Compound, Case, Functional, Remark, ¹⁷O quadrupole coupling constant (C_Q) [MHz]
amorphous InGaZnO4, "O atom (bonded to 1 In, 1 Ga and 1 Zn; 3.90 Å from the defect) at interstitial H (charge +1; as a hydroxyl; nearest metals Zn at 2.2 Å, Ga at 2.3 Å, In at 2.4 Å, In at 2.6 Å and Zn at 2.7 Å)", HSE06 on r²SCAN geometries, such values missed their lab check; a learned potential made the glass, 3.76